| compound | symmetry | case | theory | remark | substitution energy [eV] |
|---|---|---|---|---|---|
| A15 AuTa3 | - | Ta-site Nb, substituted fraction x = 1/24 | DFT (PBEsol) | - | -0.10 |
| Ni3Cu3S8 | R-3m | Li substituting for Cu (6-fold site), 1 in 6 | r2SCAN+SOC | - | -0.89 |
| CoMoTi2 | P4/mmm | Co-site Mn, substituted fraction x = 1/8 | r2SCAN meta-GGA | - | 0.36 |
| tetragonal barium dioxide | I4/mmm | O-site Al, substituted fraction x = 1/32 | WC | doubtful: it includes the strain energy of another functional's geometry | 4.19 |
| RhKTe2 | P-3m1 | Rh-site Ru, substituted fraction x = 1/9 | optB88-vdW | doubtful: it includes the strain energy of another functional's geometry | 1.10 |
| In5Cu | I4/mcm | Cu-site Pt, substituted fraction x = 1/4 | PET-OMat-S (machine-learned potential) | - | -1.36 |
| CaSrBa2 | Cm | Ca-site Hf, substituted fraction x = 1/9 | DFT (PBEsol) | doubtful: a missing or small moment may come from starting with too little spin, or none | 2.68 |
| alpha-tellurium(IV) oxide | - | Te-site Ir, substituted fraction x = 1/8 | DFT (PBEsol) | - | 2.59 |